[GGA-PBEsol] Si5C3Ge2 in I-4m2, (001) biaxial strain, ε = +0.8%: volume = 13.9 Å³ per atom